First-principles data

| formula | symmetry | functional | E_form [eV atom⁻¹] |
|---|---|---|---|
| AgZn6AlTe2S6 | Cm | r²SCAN | -0.81 |
| NiSnP2S6 | R3 | r²SCAN+rVV10 | -0.35 |
| SrSi7P10 | P1 | r²SCAN | -0.34 |
| intermetallic KMgBi | P63/mmc | r²SCAN | -0.51 |
| CaMnGeO4 | Pnma | r²SCAN+U | -2.46 |
| Ca2O(SO4) | P21/c | r²SCANh | -2.57 |
| Fe2Pd | Fd-3m | r²SCAN | -0.01 |
| CdF2·H2O | P21 | r²SCAN+rVV10 | -1.78 |